Computed values

interstitial O in amorphous InGaZnO4 (cooled at 3 K/ps) by HSE06 (relaxed in HSE06) (remark: a learned potential made the glass; not checked against measurements, and a related check on crystals missed) → site-to-site standard deviation of the 0/-2 thermodynamic transition level 0.20 eV, site-to-site standard deviation of the 0/-1 thermodynamic transition level 0.28 eV, site-to-site standard deviation of the -1/-2 thermodynamic transition level 0.24 eV, width (standard deviation) of the distribution over sites of VBM-referenced (0/-2) transition levels 0.18 eV, width (standard deviation) of the distribution over sites of VBM-referenced (-1/-2) transition levels 0.24 eV
interstitial O in non-crystalline Ga₂O₃ by HSE06 (remark: a learned potential made the glass; not checked against measurements, and a related check on crystals missed) → site-to-site standard deviation of the 0/-2 thermodynamic transition level 0.17 eV, width (standard deviation) of the distribution over sites of VBM-referenced (0/-2) transition levels 0.21 eV
interstitial H in amorphous In-Si oxide (In:Si = 5:1) by DD-PBE0 (remark: a learned potential made the glass; not checked against measurements; some of its traps are shallow in r2SCAN, and may ionise in a larger cell) → site-to-site standard deviation of the +1/-1 thermodynamic transition level 0.18 eV, σ[ε(+1/-1)] over sites, any downhill hops included for each charge state 0.19 eV